DFT results

Formula & Symmetry & Case & Theory & Remark & Result \\
\hline
wurtzite GaN & P6$_3$mc & gallium-site cobalt, lowest-energy structure taken separately for each charge & hybrid DFT (HSE06) & not checked against measurements & (0/-1) acceptor level above the valence band 1.49 eV; ∂(ε(0/-1) − E$_{VBM}$)/∂P 13 meV/GPa; pressure derivative of the (0/-1) level depth below the conduction-band minimum 25 meV/GPa \\
amorphous Al2O3 with 7.2 OH per nm² & - & trimethylgallium adsorbed on a full inhibitor layer of aniline (bound by aniline + OH* → C6H6N* + H2O; 4.5 per nm²), 1.11 nm² cell, gas at 10 Pa & transition-state theory on optB88-vdW//r2SCAN+rVV10 & not checked against measurements; one patch of a glass that a learned potential made; the slab has a lower form; with estimated vibrations & log10 of the equilibrium site occupancy (fraction of sites) by the intact molecule at 250 °C, neglecting reactions -7.9 \\
reaction CH$_2$CHC(C)O* + O* → CHCHC(C)O* + OH* on the Mo(321) surface & - & - & harmonic transition-state theory on r2SCAN+rVV10//rev-vdW-DF2 & the same calculation in rev-vdW-DF2 missed its lab check on barriers & log10 of the forward reaction rate per site in s⁻¹ at unit coverages and 200 °C 0.8; log10 of the forward reaction rate per site in s⁻¹ at unit coverages and 300 °C 2.9; log10 of the forward reaction rate per site in s⁻¹ at unit coverages and 400 °C 4.3; common logarithm of the rate constant of the back reaction in s⁻¹ per site, at 300 °C and unit coverages 4.2 \\
CH3C(O)NCH adsorbed on Ru(0001) & - & - & optB88-vdW//rev-vdW-DF2 & the same calculation in rev-vdW-DF2 missed its lab check & formation energy referenced to gas-phase CH$_4$, NH$_3$, H$_2$O and H$_2$ 2.58 eV \\
gaseous SnClI2⁻ & - & singlet, anion of: chlorodiiodotin & ωB97X-D3(BJ) & - & harmonic normal-mode frequency no. 1 of 6 counted from the lowest 51 cm^-1; harmonic normal-mode frequency no. 2 of 6 counted from the lowest 76 cm^-1; harmonic normal-mode frequency no. 3 of 6 counted from the lowest 89 cm^-1; harmonic normal-mode frequency no. 4 of 6 counted from the lowest 174 cm^-1; harmonic normal-mode frequency no. 5 of 6 counted from the lowest 181 cm^-1; harmonic normal-mode frequency no. 6 of 6 counted from the lowest 298 cm^-1 \\
monoclinic Ga$_2$O$_3$ & - & native gallium interstitial, net spin moment: 0 μB for charge +3, 1 μB for charge +2 & hybrid DFT (HSE06) & one charge is never the lowest (negative U); from an extrapolated curve; such barriers missed their lab check, and real ones can be far lower & classical electron capture barrier at charge +3 from the configuration coordinate diagram 0.13 eV; Marcus-theory energy barrier to electron capture, initial charge +3 0.15 eV \\
SiF$_3$(NCO) → SiF$_3$ + NCO (gas phase) & - & - & CCSD(T)//ωB97X-D3(BJ) & not checked against measurements & D_0 5.53 eV \\
non-crystalline In-Ga oxide of metal composition In:Ga = 2:1 & - & O atom (bonded to 4 In at 2.07 to 2.18 Å), undefected host, quenched structure no. 1 & DFT (r2SCAN) & such values missed their lab check; a learned potential made the glass & ¹⁷O NMR quadrupolar coupling parameter C_Q -2.42 MHz; η (EFG) 0.20 \\